Task: estimate the hybrid DFT (HSE06) result for an O vacancy with 2 N in place of 2 O beside it near the interface of amorphous SiO2 on amorphous InGaZnO4 (1.3 Å into the amorphous InGaZnO4 from interface 1) (remark: one site in one model; the defect moves or rebonds away from this site; a nearby site is lower; a lower state of another sort isn't counted; includes a wider rearrangement of the stack; an unsure charge correction; this method missed its lab check).
Answer: +4/+3 CTL referenced to the VBM of amorphous InGaZnO₄ 1.34 eV

Q: What does TASK give for O-deficient site (V_O) with added S close to the a-Al₂O₃/a-InGaZnO₄ interface (5.1 Å into the a-Al₂O₃ from interface 1) (remark: one site in one model; a metastable level in HSE06; includes a wider rearrangement of the stack; the same calculation in HSE06 missed its lab check)?
A: The +4/+3 CTL referenced to the VBM of amorphous InGaZnO₄ is 1.46 eV.